Simulation summary

formula  system  method  remark  thermochemical threshold energy at 0 K [eV]
the gas-phase dissociative ionization e⁻ + nPrSH → CH3CH2CHSH + H⁺ + 2 e⁻  parent molecule: 1-propanethiol  r²SCAN-D4//ωB97X-D3(BJ)  not checked against measurements  17.33
the gas-phase dissociative ionization e⁻ + LuI → Lu + I⁺ + 2 e⁻  -  r²SCAN-D4//ωB97X-D3(BJ)  not checked against measurements; includes a large, rough spin-orbit shift; an atom's spin-orbit lowering may be too small  14.22
Ti(OH)2 + Cl⁺ + 2e⁻ channel in the electron ionization of gas-phase TiCl(OH)2  -  PBE0-D3(BJ)//ωB97X-D3(BJ)  not checked against measurements  17.79
gas-phase ion-pair formation e⁻ + RhMe(CO)3 → Rh(CO)3⁺ + CH3⁻ + e⁻  -  ωB97M-V//ωB97X-D3(BJ)  not checked against measurements  9.63
PtF2⁻ formation by electron attachment to gas-phase PtOF2 with loss of a neutral oxygen atom  -  r²SCAN-D4//ωB97X-D3(BJ)  not checked against measurements  -0.03
gas-phase ion-pair formation e⁻ + AuMe3 → AuMe2⁻ + CH3⁺ + e⁻  -  B2GP-PLYP-D3(BJ)//ωB97X-D3(BJ)  not checked against measurements  8.83
gas-phase dissociative electron attachment e⁻ + SiMe2(OSiMe3)2 → CH3Si(O)(CH3)OSi(CH3)3 + SiMe3⁻  parent molecule: octamethyltrisiloxane  r²SCAN-D4//ωB97X-D3(BJ)  not checked against measurements  4.89
gas-phase electron-impact dissociative ionization e + SiFBr2I → SiFBrI⁺ + Br + 2e  -  B2GP-PLYP-D3(BJ)//ωB97X-D3(BJ)  not checked against measurements  11.49